| Formula | Space group | Case | Method | Remark | Result | experiment |
|---|---|---|---|---|---|---|
| NiSi2 | Fm-3m | - | DFT (PBE) | - | lattice constant a 5.443 Å | a = 5.416 Å (cubic) |
| ordered LiCl0.5I0.5 | R-3m | (11-20) surface, film thickness 8.0 Å | HSE06 hybrid DFT | - | calculated smallest direct gap 4.894 eV | - |
| ZrTa2C3 | Pmmm | neutral C_i, periodic cell with 24 atoms | r2SCAN meta-GGA | - | density of states within about 0.4 eV of the Fermi level 0.261 states/eV per atom | - |
| VMoS2Se2 | P-6m2 | neutral Mo_V, 24-atom supercell, referenced to the pure elements | optB88-vdW | doubtful: it includes the strain energy of another functional's geometry | formation energy 0.53 eV | - |
| ordered In0.8Ga0.2P | Cm | neutral Ga_P (site 2 of 5), periodic cell with 30 atoms | DFT (PBEsol) | doubtful: the moment doesn't fit the electron count, so bands are partly filled on this k-mesh | net spin moment of the cell 0.667 μB; largest spin moment on one atom 0.107 μB | - |
| LuNi2B2C | I4/mmm | (1 0 0) surface, film thickness 6.9 Å | DFT (PBEsol) | - | surface energy 2.57 J/m² | - |
| fcc Co | - | (1 1 1) surface, film thickness 4.0 Å | PW91 | doubtful: it includes the strain energy of another functional's geometry | surface energy 2.01 J/m² | Co (Fm-3m): mean surface energy = 1.95 J/m² (solid-vapour, near melting point) |
| CoCu3Al2 | R-3m | (11-20) surface, film thickness 3.9 Å | DFT (PBEsol) | - | magnetic moment 0.21 μB per atom | - |